First-principles data

Calculations on C$_{Al}^{×}$ in Al$_2$CLaMn$_2$ (#123) (24 atoms per supercell) with PBEsol+DMFT yield a max. long-lived d moment (PM state) of 0.944 μ_B and a largest unscreened (instantaneous) d-shell local moment of 2.137 μ_B.
Calculations on CdPb$_3$S$_2$Se$_2$ (#166) with r²SCAN+SOC yield a calculated smallest valence-to-conduction band gap at the same k-point of 0.526 eV.
Calculations on a neutral La-on-Mg antisite in MgLaPd (P-62m) (27-atom cell) with r2SCAN yield an avg. 1NN radial relaxation around the defect (+ outward, − inward) of 0.101 Å and a largest displacement of a host atom of 0.173 Å.
Calculations on the (110) surface plane of IrNiScY (#216) (6.9 Å thin film) with HSE06 yield a calculated band gap E$_g$ of 0.00 eV.